First-principles data

Q: What does LDA give for a rutile-based superlattice of TiO2 and ZrO2 layered parallel to the (110) plane (3 and 1 cation planes in turn, stress-free, space group P1, the ideal rutile cell's axes a ≤ b) (remark: the same calculation in PBEsol on the r2SCAN+rVV10 structure missed its lab check; the rutile cell can't hold a distortion that may lower it; functionals give different space groups)?
A: The optical relative permittivity parallel to a is 6.41, the high-frequency dielectric constant along b is 6.41 and the ε^∞_cc is 7.57.

Q: What does PBEsol give for anatase TiO2 with 1 Ga for Ti and 1 P for Ti in 16 formula units (lowest arrangement found, stress-free, space group P1, the ideal anatase cell's axes a ≤ b) (remark: the same calculation in PBEsol on the r2SCAN+rVV10 structure missed its lab check)?
A: The optical relative permittivity parallel to a is 6.47, the high-frequency dielectric constant along b is 6.09 and the ε^∞_cc is 5.72.

Task: estimate the PBEsol on r2SCAN+rVV10 geometries result for a (110)-stacked superlattice of MgO and BeO, both in the sodium chloride structure (3 and 1 cation planes in turn, stress-free, space group Pm, pseudocubic axes a ≤ b) (remark: this method missed its lab check).
Answer: optical relative permittivity parallel to a 3.14, high-frequency dielectric constant along b 3.14 and ε^∞_cc 3.16

Task: estimate the LDA result for rutile TiO2 with 2 Nd for Ti and 1 O vacancy in 12 formula units (lowest arrangement found, stress-free, space group P1, the ideal rutile cell's axes a ≤ b) (remark: the same calculation in PBEsol on the r2SCAN+rVV10 structure missed its lab check; the rutile cell is partly reconstructed; the rutile cell can't hold a distortion that may lower it).
Answer: optical relative permittivity parallel to a 6.28, high-frequency dielectric constant along b 6.48 and ε^∞_cc 6.62

Q: What does LDA give for a rutile-based superlattice of TiO2 and SiO2 layered parallel to the (110) plane (1 and 1 cation planes in turn, stress-free, space group Pmm2, the ideal rutile cell's axes a ≤ b) (remark: the same calculation in PBEsol on the r2SCAN+rVV10 structure missed its lab check)?
A: The optical relative permittivity parallel to a is 5.36, the high-frequency dielectric constant along b is 5.36 and the ε^∞_cc is 6.22.

Q: What does PBEsol on r2SCAN+rVV10 geometries give for a rutile-based superlattice of TiO2 and ZrO2 layered parallel to the (100) plane (2 and 2 cation planes in turn, stress-free, space group Pc, the ideal rutile cell's axes) (remark: this method missed its lab check)?
A: The optical relative permittivity parallel to a is 5.84, the high-frequency dielectric constant along b is 5.93 and the ε^∞_cc is 6.25.

Q: What does LDA give for perovskite-type SrTiO3 in which barium replaces 3 of the strontium atoms in 4 formula units (lowest arrangement found, (001) film clamped to the lattice of SrVO3, space group P4mm, pseudocubic axes a ≤ b) (remark: the same calculation in PBEsol on the r2SCAN+rVV10 structure missed its lab check; functionals give different forms of the perovskite cell; for one orientation of the dopants)?
A: The optical relative permittivity parallel to a is 6.18, the high-frequency dielectric constant along b is 6.18 and the ε^∞_cc is 5.22.

Task: estimate the LDA result for perovskite-type SrTiO3 in which zirconium replaces 2 of the titanium atoms in 8 formula units (one quasi-random cell, stress-free, space group Cmc21, pseudocubic axes a ≤ b ≤ c) (remark: the same calculation in PBEsol on the r2SCAN+rVV10 structure missed its lab check; its symmetry isn't settled).
Answer: optical relative permittivity parallel to a 5.77, high-frequency dielectric constant along b 5.77 and ε^∞_cc 5.51